Computed values

With MS2, we obtain for Na2Cd3Te4 in P-43m a calculated band gap of 1.27 eV. With SevenNet-0 (machine-learned potential), we obtain for TaMoC2 in P4/mmm (on the lattice of ZrTaC2) an elastic tensor component C44 of 33.62 GPa, a Poisson's ratio νH in the Hill approximation of 0.414, an aggregate compressional wave velocity VP of 4.884 km/s, an isotropic aggregate VS of 1.868 km/s and an elastic-constant Debye temperature TD of 275.1 K. Calculations on hexagonal Pd₃Mn₃AsP₂ in P6̄ with WC yield an electronic DOS in a window of about ±0.2 eV centered on the Fermi energy of 0.650 states/eV per atom, a spin polarization ratio near the Fermi energy of -18.95 % and a maximum site-projected spin moment of 3.413 Bohr magnetons. Calculations on TiNbSi4 in Amm2 (-3% biaxial strain in the (001) plane) with PBE yield an a-axis lattice constant of 3.487 Å, a lattice parameter b of 3.445 Å, a cell length c of 14.14 Å, a calculated density of 4.949 g cm⁻³, a mean distance to the closest neighbouring atom of 2.462 Å and a shortest Si nearest-neighbour distance of 2.384 Å. With PBEsol, we obtain for trigonal Zn₂AuHf₃ in P3̄m1 (ε_[0001] = +2%, uniaxial) an a-axis lattice constant of 4.629 Å, a cell length c of 5.838 Å, a calculated density of 13.23 g cm⁻³, a mean distance to the closest neighbouring atom of 2.840 Å, a shortest Au nearest-neighbour distance of 2.858 Å and a distance from gold to the furthest atom in its first coordination sphere of 2.919 Å. With MACE-MPA-0 (machine-learned potential), we obtain for cubic Ni₃GdB in Pm3̄m an isotropic shear modulus μ (Hill approximation) of 22.49 GPa, an aggregate Young's modulus Y (VRH) of 63.86 GPa, an elastic tensor component C11 of 240.3 GPa, an elastic tensor component C12 of 77.83 GPa, an elastic tensor component C44 of 5.70 GPa and a Poisson's ratio νH in the Hill approximation of 0.419. With PET-OMat-S (machine-learned potential), we obtain for B2 FeTi ((001) in-plane biaxial strain of +3.6%, no out-of-plane cell relaxation) a lowest optical phonon frequency at Γ (imaginary shown as negative) of 198.4 cm⁻¹. Calculations on Ge2As2STe4 in R3m (+1% biaxial strain in the (0001) plane) with rev-vdW-DF2 yield a V/N of 27.0 Å³ per atom. With PET-OMat-S (machine-learned potential), we obtain for rhombohedral Pt₃CrSi₄ in R3 (remark: without LO-TO splitting) a highest optical phonon frequency at Γ of 354 cm⁻¹. Calculations on trigonal AlGaInN₃ in P3m1 (ε_[112̄0] = +1.2%, uniaxial) with HSE06@PBE yield a calculated Eg^dir of 1.842 eV. Calculations on rhombohedral AlGaIn₂Sb₄ in R3m (under uniaxial strain of -1.5% in the [112̄0] direction, other dimensions fixed) with PBE yield a mean distance to the closest neighbouring atom of 2.728 Å, a shortest Sb nearest-neighbour distance of 2.685 Å and a distance from antimony to the furthest atom in its first coordination sphere of 2.862 Å. With PBEsol, we obtain for orthorhombic Ge₂ZrHfO₆ in Pmm2 a formation energy of -2.38 eV/atom. Calculations on tetragonal Co₃Fe₂Mn in P4/mmm with PBE yield a V/N of 10.9 Å³ per atom. With LDA, we obtain for orthorhombic IrP₄ in Immm a V/N of 14.9 Å³ per atom. Calculations on monoclinic HfVAs₂Cl₂ in P2/m (under an applied pressure of 0.5 GPa) with rVV10 yield a net spin moment of 0.15 μB/atom. Calculations on CuPt-ordered Ga₂PAs in R3m (-1% isotropic strain within the (0001) plane) with PBEsol yield a ΔE vs. the undeformed cell of 2.613 meV atom⁻¹ and a half-trace of the in-plane stress tensor (compression negative) of -1.849 GPa. With MACE-MPA-0 (machine-learned potential), we obtain for trigonal Cd₆SeTe₅ in P3m1 a V/N of 35.7 Å³ per atom. With PBE, we obtain for tetragonal HgPbS₂ in P4̄m2 a V/N of 31.5 Å³ per atom. Calculations on monoclinic NaOH in P2₁/m with AM05 yield an elastic-constant Debye temperature TD of 420.8 K. Calculations on an ultrathin sheet of Zn₂NBr (isotropic in-plane strain of -1%) with LDA yield a ΔE vs. the undeformed cell of 2.472 meV atom⁻¹ and a mean in-plane 2D stress (positive = tensile) of -1.596 N/m. With r2SCAN+rVV10, we obtain for monoclinic Ge₂Bi₂SeTe₄ in Cm (remark: doubtful: the gap is so narrow that the bands may be crossed or inverted) a calculated band gap of 0.12 eV. With PET-MAD-S 1.6 (machine-learned potential), we obtain for Al4PSb3 in P-4m2 (+1.5% shear strain between [001] and [110]) (remark: without LO-TO splitting) a highest optical phonon frequency at Γ of 386 cm⁻¹. Calculations on tetragonal TaYO₄ in P4̄m2 with PW91 (remark: doubtful) yield an orientationally averaged effective hole mass (harmonic average) of 1.363 m_e. With MACE-MPA-0 (machine-learned potential), we obtain for orthorhombic VBaO₂S in Pmm2 (under uniaxial strain of +2.25% in the [010] direction, other dimensions fixed) (remark: doubtful: it relaxed to a cell whose proportions differ from the given one's by over 8%) a ΔE vs. the undeformed cell of 3.834 meV atom⁻¹ and a tension-positive uniaxial stress of 2.797 GPa.